{"formula": "TiN (100), bare", "case": "reaction HfCl4 → HfCl3* + Cl* at a full inhibitor layer of acetylacetone (enol) (bound by Hacac → C5H7O2* + ½ H2; 3.4 per nm²), less one molecule per cell,, A = 1.78 nm², P = 10 Pa", "xc": "transition-state theory on r2SCAN+rVV10", "remark": "not checked against measurements; from a constrained structure, not a true saddle; the rate leaves out the wait in a deeper state, so may be far too fast; the top may be a constrained point on the way into the layer; with estimated vibrations", "log10 of the net rate per site in s⁻¹, ignoring competing reactions (150 °C)": 4.2, "log10 of the net rate per site in s⁻¹, ignoring competing reactions (250 °C)": 4.1, "log10 of the net rate per site in s⁻¹, ignoring competing reactions (350 °C)": 4.1}
{"formula": "amorphous TiO2 with 4.1 OH per nm²", "case": "reaction C5H13O2Si* + H* → C3H8 + C2H6O2Si* at a full inhibitor layer of trimethoxy(propyl)silane (bound by Si(nPr)(OMe)3 + H* → SiC5H13O2* + CH4O; 2.0 per nm²), 1.46 nm² cell", "xc": "transition-state theory on ωB97M-V//r2SCAN+rVV10", "remark": "r2SCAN+rVV10 missed its lab check on layers' densities and losses; a higher saddle may lie on the way; one patch of a glass that a learned potential made; other bonds change too; the loss may only thin the layer", "log10 of the net rate per site in s⁻¹, ignoring competing reactions (150 °C)": -11.7, "log10 of the net rate per site in s⁻¹, ignoring competing reactions (250 °C)": -6.9, "log10 of the net rate per site in s⁻¹, ignoring competing reactions (350 °C)": -3.6, "log10 of the net rate per site in s⁻¹, ignoring competing reactions (450 °C)": -1.3}
{"formula": "gas-phase dissociation Fe(CO)4(NCMe) → Fe(CO)4 + MeCN", "case": "NCMe: acetonitrile", "xc": "r2SCAN-D4//ωB97X-D3(BJ)", "remark": "not checked against measurements; the double hybrid and the other functionals disagree; a ground state's spin is unsure", "bond dissociation energy at 0 K [eV]": 1.16}
{"formula": "indium gallium zinc oxide (InGaZnO₄)", "sg": "No. 10", "case": "interstitial calcium diffusion, with its cations ordered, path: the lowest for long-range travel along one line, charge +2", "xc": "GGA-PBEsol", "remark": "a rival form or path lies close; not checked against measurements", "lowest principal value of the saddle's elastic dipole less the ground state's orientation average (positive if it expands the crystal) [eV]": -1.5, "middle principal value of the saddle's elastic dipole less the ground state's orientation average (positive if it expands the crystal) [eV]": 1.0, "highest principal value of the saddle's elastic dipole less the ground state's orientation average (positive if it expands the crystal) [eV]": 1.5}
{"formula": "amorphous multicomponent oxide with In, Ga and Zn cations in a mole ratio of 5:1:6", "case": "O atom (bonded to 2 In and 2 Zn; 3.18 Å from the defect) at an O vacancy holding one H (charge +1; as H on metal; the missing O was bonded to 1 In, 1 Ga and 2 Zn; nearest metals Zn at 1.9 Å, In at 2.0 Å, Ga at 2.9 Å, Zn at 3.5 Å and Zn at 3.6 Å)", "xc": "LAK on r2SCAN geometries", "remark": "such values missed their lab check; a learned potential made the glass; includes a lasting rearrangement of the glass; the sign means little, as η is near 1", "quadrupole coupling C_Q of ¹⁷O [MHz]": -1.40}
{"formula": "V_O–S complex near the a-Al₂O₃/a-InGaZnO₄ interface", "case": "0.2 Å into the a-InGaZnO₄ from interface 1", "xc": "r²SCAN", "remark": "one site in one model; one charge is only metastable; the glass itself may hold the carrier; includes a wider rearrangement of the stack; the same calculation in HSE06 missed its lab check", "transition level above valence band of amorphous InGaZnO4 (+4/+3) [eV]": 2.11}
{"formula": "clean ruthenium (0001) surface", "case": "reaction HfCp(NMe2)3 → C11H22HfN3* + H* (by C-H scission; HfCp(NMe2)3 = (cyclopentadienyl)tris(dimethylamido)hafnium) at a full inhibitor layer of ethanethiol (bound by EtSH → C2H5S* + ½ H2; 6.3 per nm²), A = 1.57 nm², P = 10 Pa", "xc": "transition-state theory on optB88-vdW//r2SCAN+rVV10", "remark": "not checked against measurements; a product has no bond to the surface, and might desorb; an unconfirmed saddle; assumes that the H is carried off; with estimated vibrations", "log10 of the net rate per site in s⁻¹, ignoring competing reactions (150 °C)": -29.9, "log10 of the net rate per site in s⁻¹, ignoring competing reactions (250 °C)": -25.5, "log10 of the net rate per site in s⁻¹, ignoring competing reactions (350 °C)": -22.5}
{"formula": "dissociation of adsorbed CH₃O into adsorbed HCHO and H on Mo(110)", "xc": "optB88-vdW//rev-vdW-DF2", "remark": "the same calculation in rev-vdW-DF2 missed its lab check", "activation barrier from the adsorbed reactant [eV]": 0.96}
{"formula": "zinc-blende GaP", "sg": "F-43m", "case": "Sb on Ga's site", "xc": "HSE06", "zero phonon line (electron capture at charge +2) [eV]": 1.22, "relaxation energy (electron capture at charge +2) [eV]": 0.32, "mean phonon energy (electron capture at charge +2) [meV]": 37, "lower bound on the Huang Rhys factor (electron capture at charge +2)": 8.6, "classical barrier to nonradiative capture (electron capture at charge +2) [eV]": 0.63, "emission peak if radiative (electron capture at charge +2) [eV]": 0.90}
{"formula": "β-Si₃N₄(0001) surface with 6.0 NH₂ and 6.0 NH groups per nm²", "case": "surface N atom (bonded to 2 H and Si, and to Si of the adsorbate; level with the adsorbate-free surface's top heavy atom) beside intact adsorbed SiF4, at a coverage of 0.67/nm²", "xc": "PBEsol ΔSCF on r2SCAN+rVV10 geometries", "remark": "its lab check passed, but had no case like this", "core-level N 1s binding energy (from the vacuum level of the adsorbate-free surface, calibrated to one measured line) [eV]": 403.81, "core-level N 1s binding-energy shift (relative to the substrate's own line) [eV]": 3.26}
{"formula": "elemental silicon (Si)", "case": "substitutional aluminum atom paired with an iron interstitial, most favourable atomic arrangement for each defect charge", "xc": "HSE06", "lowest principal value of the elastic dipole (positive if it expands the crystal) (charge 0) [eV]": 4.6, "middle principal value of the elastic dipole (positive if it expands the crystal) (charge 0) [eV]": 5.5, "highest principal value of the elastic dipole (positive if it expands the crystal) (charge 0) [eV]": 7.0}
{"formula": "amorphous multicomponent oxide with In, Ga and Zn cations in a mole ratio of 2:1:2", "case": "O atom (neighbours Ga at 1.83 Å (which has 4 O), Ga at 1.95 Å (5 O), In at 2.21 Å (6 O); 3.92 Å from the defect) at an O vacancy (charge 0; the missing O was bonded to 2 In, 1 Ga and 1 Zn; nearest metals Zn at 1.5 Å, In at 1.9 Å, Ga at 2.5 Å, In at 2.6 Å and Zn at 3.1 Å), smeared by 1 eV, energy axis anchored to the peak position measured for ZnO", "xc": "r2SCAN with half a core hole", "remark": "not checked against measurements; a learned potential made the glass", "peak cross-section of the O K-edge absorption (1st of 2 peaks) [Mb]": 1.15, "peak cross-section of the O K-edge absorption (2nd of 2 peaks) [Mb]": 0.95}
{"formula": "amorphous SiBCN with 8% H (modelled as Si28B24N54C8H10)", "case": "reaction Si-N + HF → Si-F + H-N of one molecule with one Si-N bond, at one 1.8 Å bond picked for a low transition state, with the attacked Si bonded to 3 N and 1 C, and the leaving N to 3 Si at angles of 100° and 107° to the bond", "xc": "r2SCAN+rVV10", "remark": "the glass is a bond-switching model; this glass's gap and easiest reactions may be those of defects", "calculated gap of the cell at Γ (before the molecule comes) [eV]": 2.74, "calculated gap of the cell at Γ (with the molecule beside it, before it reacts) [eV]": 2.78}
{"formula": "diamond-cubic Ge", "sg": "Fd-3m", "case": "S on Ge's site next to a vacancy of Ge, at the measured lattice, charge -2, atom: Ge with 4 Ge at 2.50 to 3.11 Å, 2.0 Å from the defect", "xc": "PBEsol ΔSCF on r2SCAN geometries", "remark": "such values missed their lab check; one k-point can split like atoms by about 0.3 eV", "core-level Ge 2p binding-energy shift (relative to the perfect crystal) [eV]": -0.96}
{"formula": "the reaction H2O* → OH* + H* on Si-terminated tetragonal MoSi2(112) precovered with 14.5 O per nm²", "case": "1.24 nm² cell", "xc": "harmonic transition-state theory on RPBE//rev-vdW-DF2", "remark": "the surface itself rearranges; the layer has a lower arrangement that the search missed; the barrier may be too high, as the path starts above the reactants' lowest state; the layer rearranges into a higher form than its reference, and a lower one may exist; may include a further rebuilding of the surface", "log10 of the forward rate constant in s⁻¹ (200 °C)": 0.0, "log10 of the forward rate constant in s⁻¹ (300 °C)": 2.3, "log10 of the forward rate constant in s⁻¹ (400 °C)": 4.0}
{"formula": "slab model of the orthorhombic Pca21 HfO₂ (001) surface (free-standing, 12 cation layers)", "case": "polarization along c, per 26 Å² cell: 2 H₂O on each side, 1 H⁺ removed from the positive side and added to the negative side", "xc": "LDA on r2SCAN+rVV10 geometries", "remark": "not checked against measurements; rough, as the bare film leaves this phase", "energy change from the bare film (per cell, taking up H2O, negative if favorable) [eV]": -8.748}
{"formula": "SrTiO₃ in the perovskite structure with 1 Ga and 1 F substituting for Ti and O, respectively, per 8 f.u.", "case": "most stable configuration found, stress-free, Pm symmetry", "xc": "r2SCAN+rVV10", "remark": "not checked against measurements; its symmetry isn't settled", "mean bond length of Sr [Å]": 2.737, "shortest bond of Sr [Å]": 2.605, "effective coordination number of Sr": 11.5, "largest displacement of Sr from its ideal site [Å]": 0.08, "mean bond length of Ti [Å]": 1.945, "shortest bond of Ti [Å]": 1.797}
{"formula": "CsCl-type GaIr", "xc": "PBEsol + Boltzmann transport with electron-phonon scattering", "remark": "the same calculation in r2SCAN missed its lab check on Hall coefficients for a constant mean free path", "ordinary weak-field Hall coefficient at 295 K (negative if electron-like) [×10⁻¹⁰ m³/C]": 1.20, "phonon-limited Hall mobility at 295 K [cm²/(V s)]": 12}
{"formula": "amorphous multicomponent oxide with In, Ga and Zn cations in a mole ratio of 2:1:1", "case": "In atom (bonded to 6 O; 3.56 Å from the defect) at an O vacancy holding one H (charge -1; as H on metal; the missing O was bonded to 3 In and 1 Zn; nearest metals Zn at 1.8 Å, In at 2.2 Å, In at 2.7 Å, In at 2.8 Å and In at 3.4 Å)", "xc": "HSE06 on r2SCAN geometries", "remark": "such values missed their lab check, which had only other elements; a learned potential made the glass; it may ionize in a larger cell; metals trap two of the electrons, and in HSE06 such forms are almost never as stable as charge +1", "quadrupole coupling C_Q of ¹¹⁵In [MHz]": -199}
{"formula": "Ge_Ga with added H near the a-HfO₂/a-InGa₃Zn₂O₈ interface", "case": "3.3 Å into the a-InGa₃Zn₂O₈ from interface 1", "xc": "r²SCAN", "remark": "one site in one model; includes a wider rearrangement of the stack; not checked against measurements", "passivation reaction energy (negative if exothermic) exchanging atoms with H2 molecules (Fermi level at mid-gap of amorphous InGa3Zn2O8) [eV]": -1.56}
{"formula": "the reaction cyclo[CCCHCHCHCH]* → CCHCHCHCHC* on Si-terminated C54-TiSi2(111)", "xc": "r2SCAN+rVV10//rev-vdW-DF2", "remark": "the same calculation in rev-vdW-DF2 missed its lab check; the surface itself rearranges; a much lower path may exist", "activation barrier from the adsorbed reactant [eV]": 2.26}
{"formula": "gallium mononitride (GaN)", "case": "substitutional molybdenum on the gallium site", "xc": "DD-RSH-CAM", "emission width at 300 K (electron capture at charge +2) [eV]": 0.58}
{"formula": "gas-phase dissociation BMe2(NSi2H6)⁺ → BMe2⁺ + NSi2H6", "xc": "ωB97M-V//ωB97X-D3(BJ)", "remark": "not checked against measurements", "dissociation energy at 0 K [eV]": 2.75}
{"formula": "quartz (silicon(IV) oxide)", "sg": "No. 154", "case": "substitutional silver on the silicon site, charge 0, spin 1/2, about C2 symmetry, nucleus: O with 1 Si at 1.65 Å and 1 Ag at 2.05 Å, with the most spin, mean of 2 alike", "xc": "PBEsol on HSE06 geometries", "remark": "HSE06, which gave the structure, may spread the hole too far", "isotropic ¹⁷O hyperfine coupling a [MHz]": -13.1, "axial ¹⁷O hyperfine coupling b (A∥ = a + 2b) [MHz]": -51.7, "quadrupole coupling eQVzz/h of ¹⁷O [MHz]": -8.92, "net spin on the atom (in its Voronoi cell) [electrons]": 0.317}